formula & symmetry & case & theory & theoretical gap at face [eV] \\
\hline
nickel(II) oxide (NiO) & #225 & (100) facet, NiO-terminated, with NiO beneath & r²SCAN+U & 2.95 \\